Calculated properties

With DFT (PBEsol), we obtain for diffusion of the pair of substitutional Sb and a vacancy on Si sites in bulk fluorite CoSi2 (remark: not checked against measurements) a migration energy barrier of 1.63 eV.

Calculations on the reaction Ge-Se + H2S → Ge-SH + H-Se of one molecule with one Ge-Se bond in glassy GeSe2 (for one representative 2.39 Å Ge–Se bond, attacked Ge coordinated by 4 Se, leaving Se by 2 Ge, Ge–Se–Ge angle 80°) with r2SCAN on r2SCAN+rVV10 geometries (remark: barely checked against measurements; a learned potential made the glass; probably about 0.2 eV too low, to judge by coupled cluster on molecules) yield a transition-state energy relative to the gas-phase molecule and pristine glass of 1.53 eV and an E_act with respect to the molecule's most favorable state next to the bond of 0.81 eV.

With rev-vdW-DF2//r2SCAN+rVV10, we obtain for the reaction Zr(acnac)3* + F* → ZrF(acnac)3(g) (acnac = 4-iminopent-2-en-2-olate) at the added Zr atom (originally bonded to 6 F) on β-ZrF4(100) bearing one additional ZrF4 unit (periodic surface cell, 1.54 nm² in area) (remark: not checked against measurements; a state may be metastable) a desorption energy of the etching product of 2.76 eV.

Calculations on an O atom (bonded to 3 In at 2.08 to 2.13 Å) in amorphous In-Ga-Zn oxide (In:Ga:Zn = 4:1:1) (defect-free, quenched sample 7) with DFT (r2SCAN) (remark: such values missed their lab check; a learned potential made the glass) yield an oxygen-17 quadrupolar coupling C_Q of 5.86 MHz and an asymmetry parameter of the nuclear quadrupole interaction of 0.83.

Calculations on a surface Ru atom (bonded to 3 H and 9 Ru, and to P of the adsorbate; 0.4 Å above the adsorbate-free surface's top heavy atom) beside intact adsorbed PCl3 on ruthenium (0001) bearing a complete H adlayer in the fcc positions (adsorbed at a surface density of 0.99 × 10¹⁴ per cm²) with r2SCAN ΔSCF on r2SCAN+rVV10 geometries (remark: its lab check passed, but had no case like this) yield a Ru 3d5/2 core-level binding energy relative to EF (calibrated against one experimental peak) of 280.03 eV, a ΔBE(Ru 3d5/2) vs. the substrate peak of 0.03 eV, an initial-state contribution to the Ru 3d5/2 core-level shift relative to the substrate peak of -0.09 eV and a final-state (screening) contribution to the Ru 3d5/2 binding energy shift from the substrate line of 0.12 eV.

With r2SCAN with a full core hole, we obtain for an O atom (neighbours Ga at 1.91 Å (which has 4 O), Ga at 1.98 Å (4 O), In at 2.19 Å (5 O), In at 2.26 Å (6 O); 2.0 Å from the defect) at an O vacancy (charge +2; the missing O was bonded to 1 In and 2 Ga; nearest metals Ga at 1.8 Å, In at 2.4 Å, Ga at 2.7 Å, Ga at 3.2 Å and In at 3.6 Å) in a-InGaZnO (In:Ga:Zn = 1:1:2) (remark: such values missed their lab check; a learned potential made the glass) a defect-induced shift of the same atom's O K-edge onset of 0.00 eV and an O K-edge absorption centroid shift relative to the same atom without the defect of 0.06 eV.

With LAK on r2SCAN geometries, we obtain for MgZnO2 (Pmc21) with 6.25% of the Mg sites occupied by Hf (1.3×10²¹ cm⁻³) (ordered alloy supercell, periodic charge-neutral doping, pristine r2SCAN lattice constants, SOC not included) (remark: not checked against measurements) an electron Fermi energy (EF − Ec) from the unperturbed host band structure at the same carrier concentration of 1.553 eV and a rigid-band density of states at the Fermi level of the undoped host at the same electron concentration of 3.4e+21 per eV per cm³.

With ωB97X-D3(BJ), we obtain for gaseous Ti(MeCp)H3⁺ (doublet, rearranged, cation of: trihydrido(methylcyclopentadienyl)titanium) a ZPVE of 3.677 eV.

Calculations on gaseous SiH2(NsBu2) (name: (di-sec-butylamido)dihydridosilicon) with binary-encounter-Bethe (BEB) theory on Hartree-Fock orbitals with an ωB97M-V threshold (remark: this method missed its lab check) yield a total electron ionization (EI) cross-section maximum of 26.8 Å².

With PBEsol on HSE06 geometries, we obtain for a pair made of As on the Ge site and interstitial H in rutile germanium(IV) oxide (charge +1, spin 1/2, about C1 symmetry, nucleus: O with 2 Ge at 1.88 to 1.89 Å and 1 As at 1.92 Å, 1.92 Å from the atom with the most spin) (remark: this charge is never the stable one) a ¹⁷O A_iso of -105 MHz, an electron–nuclear dipolar coupling constant T for ¹⁷O (A∥ = A_iso + 2T) of -11.5 MHz, a ¹⁷O NQCC of 7.96 MHz and a spin density integrated over the atom's Voronoi cell of 0.077 electrons.

Calculations on an In atom (bonded to 6 O; 3.82 Å from the defect) at an O vacancy with one H 2.8 Å away (charge -1; as H on metal; the missing O was bonded to 3 Ga; the metals nearest to the vacant site are Ga at 1.5 Å, Ga at 1.7 Å, Ga at 2.2 Å, Ga at 3.2 Å and Ga at 3.3 Å) in In-Ga-O in the amorphous phase (In:Ga at. ratio 1:5) with DFT (r2SCAN) (remark: not checked against measurements; a learned potential made the glass; metals trap two of the electrons, and in HSE06 such forms are almost never as stable as charge +1; without the cell's charged background, about 0.2 eV higher per unit of positive charge; with the core hole its sign may differ) yield an initial-state In 1s core-level shift (CLS) from the mean In binding energy in the defect-free film of -0.73 eV and an initial-state In 1s core-level shift (CLS) from the same atom's binding energy in the pristine structure of 0.00 eV.

Calculations on W diffusion by exchange with a vacancy in cubic RhAl (rhodium aluminide) [Pm-3m] (Rh-site substitutional–vacancy pair, vacancy also on the Rh site) with optB86b-vdW on r2SCAN geometries (remark: not checked against measurements) yield a solute–vacancy binding energy (positive = attractive) of -0.03 eV.

With HSE06 on r2SCAN+rVV10 geometries, we obtain for wurtzite ZnS doped with 8.33% Cd on the cation sites (zero stress, single Zn44Cd4S48 SQS, homogeneous polarization switching via the nonpolar h-BN-like phase) a calculated E_gap (at the transition state) of 2.57 eV.

Calculations on the gas-phase oxygen atom transfer reaction Mo(CH2CHCHCH2)2 + N2O → MoO(CH2CHCHCH2)2 + N2 with PBE0-D3(BJ)//ωB97X-D3(BJ) (remark: the same calculation in ωB97M-V missed its lab check on activation energies; a far lower saddle may exist) yield an enthalpy barrier at 298 K with respect to the free reactants on the singlet potential energy surface of -21.1 kJ/mol.

Calculations on a pair made of Ca on the Al site and interstitial H in wurtzite aluminium nitride [P63mc] (charge +1, spin 1/2, about C1 symmetry, nucleus: Ca with 5 N at 2.17 to 2.86 Å, part of the defect, 2.24 Å from the atom with the most spin) with PBEsol on HSE06 geometries yield a calcium-43 NQCC of -2.84 MHz and a spin density integrated over the atom's Voronoi cell of 0.047 electrons.

With optB88-vdW//rev-vdW-DF2, we obtain for the reaction SiH2I2* → SiHI2* + H* on Si-terminated IrSi(011) (axes b < a < c) precovered with 4.4 PF3 per nm² (1.57 nm² cell) (remark: the same calculation in rev-vdW-DF2 missed its lab check on clean surfaces' barriers; the barrier may be too low, as DFT didn't follow the whole path; it binds differently on the clean surface) a ΔETS relative to the clean surface (gas-phase reference for both) of 1.66 eV.